With r2SCAN, we obtain for ordered Cd0.25Zn0.75Se0.5Te0.5 (P3m1) an average electron effective mass of 0.11 mₑ.
Calculations on a neutral S vacancy (site 2 of 3) in HfSn3S7Se (R3m) (24-atom cell) with HSE06 yield a calculated widest band gap in the vicinity of the Fermi level of 1.000 eV and a calculated energy separation between the highest filled and lowest empty states of 1.000 eV.
With r2SCAN+D3(BJ), we obtain for Zr3Se4Te2 (C2/m) an enthalpy of formation of -1.40 eV/atom.
With HSE06+D3(BJ), we obtain for CuSiO3 (Pmma) (remark: not the ground state) a calculated energy separation between the highest filled and lowest empty states of 3.805 eV and a largest local magnetic moment (spin contribution) of 0.777 μ_B.
Calculations on Cu2SiSSe2 (Cmc2_1) with MACE-MPA-0 (machine-learned potential) yield an arithmetic mean of the Voigt and Reuss shear moduli of 24.83 GPa, an isotropic Young's modulus in the Voigt–Reuss–Hill (VRH) scheme of 66.02 GPa, a Poisson's ratio νH in the Hill approximation of 0.330, an isotropic aggregate VP of 4.532 km s⁻¹, an aggregate shear-wave velocity VS of 2.285 km s⁻¹ and a Debye temperature from elastic constants of 280.6 K.
With r2SCAN, we obtain for the (110) surface of Co4ZnGa3 (P4/mmm) (4.0 Å film) (remark: doubtful) a surface formation energy of 1.40 J/m^2.
Calculations on HfSe2 (R-3m) with r2SCAN+D3(BJ) yield a cell volume per atom of 25.8 Å³ per atom.
With LDA (VWN), we obtain for GaZn3Ni3 (R-3m) a density of states within about 0.4 eV of the Fermi energy of 0.422 states/eV per atom.
Calculations on In5N2PAs2 (R3m) with PET-OMAD-S (machine-learned potential) yield an enthalpy of formation of 0.06 eV/atom.
Calculations on the point defect Sn_In in InIr2Zr (I4/mmm) (1/8 substitution) with mBEEF yield a density of states within about 0.4 eV of the Fermi energy of 0.256 states/eV per atom.
With PBEsol, we obtain for Al3Fe2Ru (P4/mmm) a net spin moment of 0.28 μB/atom.
With r2SCAN, we obtain for Sb substituting for As in SrRh6GeAs3 (P-6m2) (1 in 9) a density of states within about 0.4 eV of the Fermi energy of 0.448 states/eV per atom.
With r2SCAN+SOC, we obtain for the neutral point defect Vac_C (next to 4 Hf and 2 V) in TaHf4VC6 (P1) (36-atom supercell, elemental reference states) (remark: doubtful: it includes the strain energy of another functional's geometry) an E_form of 0.44 eV.
Calculations on the neutral point defect V_Cr in CrLi2F6 (P4_2/mnm) (simulation box of 36 atoms) with PBEsol yield a net spin magnetization integrated over the cell of 4 μ_B and a largest local magnetic moment (spin contribution) of 1.348 μ_B.
Calculations on Pt2NiCuAl6 (P3m1) with PBEsol (remark: without LO-TO splitting) yield a highest optical phonon frequency at Γ of 378 1/cm.
With PBEsol0, we obtain for Mg12S10TeSe (C2) (remark: doubtful: it includes the strain energy of another functional's geometry) a mixing enthalpy with respect to C222 Mg6S5Se and C222 Mg6S5Te of 0.990 meV per atom.